HgGaSbTe in R3m (temperature: 300) was studied in HSE, where its lattice thermal conductivity along the most conductive direction at 300 K from the Boltzmann transport equation with HSE06 equals 3.07 W m⁻¹ K⁻¹, its average isotopically pure lattice thermal conductivity at 300 K (BTE, HSE06) equals 2.72 W m⁻¹ K⁻¹, its relative weight of the four-phonon channel in the scattering of phonons that carry heat, from HSE06-based Boltzmann transport at 300 K equals 24.4 %, its mean free path above which phonons carry half of the heat at 300 K (Boltzmann transport, HSE06) equals 22.6 nm, its phonon thermal conductivity along a at 300 K from the BTE with HSE06 force constants equals 3.07 W m⁻¹ K⁻¹ and its lattice thermal conductivity along the b axis at 300 K from the Boltzmann transport equation with HSE06 equals 3.07 W m⁻¹ K⁻¹.
marcasite-type ruthenium diantimonide was studied in HSE, where its lattice thermal conductivity along the most conductive direction at 300 K from the Boltzmann transport equation with HSE06 equals 30.46 W m⁻¹ K⁻¹.
Cd$_5$Te$_4$S in R3m was studied in HSE, where its lattice thermal conductivity along the most conductive direction at 300 K from the Boltzmann transport equation with HSE06 equals 4.03 W m⁻¹ K⁻¹ and its HSE06 gain in phonon thermal conductivity at 300 K on removing isotope scattering equals 1.01 %.
chalcopyrite BeSiAs$_2$ was studied in HSE, where its lattice thermal conductivity along the most conductive direction at 300 K from the Boltzmann transport equation with HSE06 equals 139.94 W m⁻¹ K⁻¹.